Calculated properties

compound; system; functional; remark; binding energy of occupied level 16 (counted from the highest, with levels of like energy grouped) [eV]; binding energy of occupied level 17 (counted from the highest, with levels of like energy grouped) [eV]; binding energy of occupied level 18 (counted from the highest, with levels of like energy grouped) [eV]; binding energy of occupied level 19 (counted from the highest, with levels of like energy grouped) [eV]; binding energy of occupied level 20 (counted from the highest, with levels of like energy grouped) [eV]
gaseous GeF4(SMe2); name: (dimethyl sulfide)tetrafluorogermanium; G0W0@ωB97X-D3(BJ)//ωB97X-D3(BJ); not checked against measurements; 21.2; 24.1; 26.5; 36.1; 37.0
gaseous S(NMe2)2; name: bis(dimethylamido)sulfur; G0W0@ωB97X-D3(BJ)//ωB97X-D3(BJ); not checked against measurements; 20.8; 23.1; 23.1; 27.9; 29.0